First-principles data

At the DFT-PBEsol level, the band of the rock of SiH2 bonded to two Si (mixed with the wag of H bonded to two Si; motion of the slab's own bonds; one mode per cell) at the reacting site after the step Si2H6(g) → Si2H5* + H* (at the two atoms of one dimer (bare Si and bare Si)) on clean Si(001)-2×1 (2.4 nm² cell) (remark: not checked against measurements; the product may have lower forms) shows an infrared intensity (per cell, field normal to the surface) of 1.7 km/mol.

According to r2SCAN+rVV10, the band of the Si-O stretch of OH bonded to Si (mixed with the motion of the slab's own bonds; one mode per cell) at the reacting site after the step O-HfCl3* + N2H4 → O-HfCl2(NHNH2)* + HCl (earlier: HfCl4 binds at O-H and loses Cl as HCl) on α-cristobalite SiO2(101) with 4.9 single silanols per nm² (1.6 nm² cell) (remark: not checked against measurements; the product may have lower forms) has an infrared intensity (per cell, field normal to the surface) of 56 km/mol.